According to r2SCAN+rVV10, the reaction O-H* + MoCl5 → O-MoCl4* + HCl at a full inhibitor layer of trimethoxy(propyl)silane (bound by Si(nPr)(OMe)3 + H* → SiC5H13O2* + CH4O; 1.6 per nm²) on a-Ta2O5 slab with 4.7 surface OH per nm² (1.27 nm² cell) (remark: one patch of a glass that a learned potential made; the slab has a lower form) has a dTS(H–Cl), reacting atoms of 1.52 angstrom, a dTS(Mo–O), reacting atoms of 1.92 angstrom, a dTS(O–H), reacting atoms of 1.26 angstrom and a dTS(Mo–Cl), reacting atoms of 2.68 angstrom.

According to r2SCAN+rVV10, the reaction O-H* + HfCl4 → O-HfCl3* + HCl at a full inhibitor layer of butyltrihydroxysilane (bound by Si(nBu)(OH)3 + OH* → SiC4H11O3* + H2O; 4.2 per nm²) on a-HfO2 slab with 6.7 surface OH per nm² (1.19 nm² cell) (remark: an unconfirmed saddle; one patch of a glass that a learned potential made; other bonds change too; the reference layer relaxed to a lower form) has a dTS(H–Cl), reacting atoms of 1.31 angstrom, a dTS(Hf–O), reacting atoms of 2.11 angstrom, a TS O–H distance (reacting, shortest of 3) of 0.97 angstrom, a reacting oxygen–hydrogen distance at the transition state, longest of 3 of 3.19 angstrom and a dTS(Hf–Cl), reacting atoms of 3.34 angstrom.

According to r2SCAN+rVV10, the reaction [C3H2N2]H* + HfCl4 → [C3H2N2]HfCl3* + HCl at a full inhibitor layer of imidazole (bound by imidazole → C3H3N2* + ½ H2; 6.1 per nm²), less one molecule per cell, on pristine Cu(111) (1.48 nm² cell) has a dTS(H–Cl), reacting atoms of 1.38 angstrom, a dTS(Hf–N), reacting atoms of 2.23 angstrom, a dTS(N–H), reacting atoms of 1.71 angstrom and a dTS(Hf–Cl), reacting atoms of 2.64 angstrom.

According to r2SCAN+rVV10, the reaction O-H* + GaCl3 → O-GaCl2* + HCl at a full inhibitor layer of (dimethylamino)trimethylsilane (bound by SiMe3(NMe2) + H* → SiC3H9* + C2H7N; 2.8 per nm²) on a-SiO2 slab with 4.1 surface OH per nm² (1.45 nm² cell) (remark: includes a rearrangement of the surface; one patch of a glass that a learned potential made; the slab has a lower form) has a dTS(H–Cl), reacting atoms of 1.53 angstrom, a dTS(Ga–O), reacting atoms of 1.90 angstrom, a dTS(O–H), reacting atoms of 1.22 angstrom and a dTS(Ga–Cl), reacting atoms of 2.78 angstrom.

According to r2SCAN+rVV10, the reaction O-H* + HfCl4 → O-HfCl3* + HCl at a full inhibitor layer of butylphosphonic acid (bound by BuPO3H2 + OH* → PC4H10O3* + H2O; 1.4 per nm²) on amorphous WO3 with 4.1 OH/nm² (model of the native oxide on W) (1.46 nm² cell) (remark: one patch of a glass that a learned potential made) has a dTS(H–Cl), reacting atoms of 1.46 angstrom, a dTS(Hf–O), reacting atoms of 2.02 angstrom, a dTS(O–H), reacting atoms of 1.32 angstrom and a dTS(Hf–Cl), reacting atoms of 2.81 angstrom.

According to r2SCAN+rVV10, the reaction O-H* + MoO2Cl2 → O-MoO2Cl* + HCl at a full inhibitor layer of butylphosphonic acid (bound by BuPO3H2 → PC4H10O3* + H*; 2.8 per nm²), less one molecule per cell, on wurtzite CoO(0001) with 5.7 bridging OH per nm² (a model of cobalt's native oxide) (1.40 nm² cell) has a dTS(H–Cl), reacting atoms of 1.52 angstrom, a dTS(Mo–O), reacting atoms of 1.88 angstrom, a dTS(O–H), reacting atoms of 1.25 angstrom and a dTS(Mo–Cl), reacting atoms of 3.19 angstrom.

According to r2SCAN+rVV10, the reaction O-H* + MoCl5 → O-MoCl4* + HCl at a full inhibitor layer of ethanol (bound by EtOH + OH* → C2H5O* + H2O; 4.5 per nm²), less one molecule per cell, on hydroxylated m-ZrO2(-111) with 4.5 bridging OH/nm² (1.33 nm² cell) has a dTS(H–Cl), reacting atoms of 1.99 angstrom, a dTS(Mo–O), reacting atoms of 1.85 angstrom, a dTS(O–H), reacting atoms of 1.02 angstrom and a dTS(Mo–Cl), reacting atoms of 3.13 angstrom.

At the r2SCAN+rVV10 level, the reaction O-H* + MoCl5 → O-MoCl4* + HCl at a full inhibitor layer of 1,2-ethanedithiol (bound by ethanedithiol + OH* → C2H5S2* + H2O; 2.7 per nm²) on a-Al2O3 slab with 7.2 surface OH per nm² (1.11 nm² cell) (remark: an unconfirmed saddle; one patch of a glass that a learned potential made; the slab has a lower form) shows a dTS(H–Cl), reacting atoms of 1.45 angstrom, a dTS(Mo–O), reacting atoms of 1.92 angstrom, a dTS(O–H), reacting atoms of 1.38 angstrom and a dTS(Mo–Cl), reacting atoms of 2.59 angstrom.